{"formula": "orthorhombic La2TiO5", "case": "Ti 2p3/2 XPS peak", "xc": "DFT-HSE06", "binding energy relative to the valence band maximum [eV]": 454.86}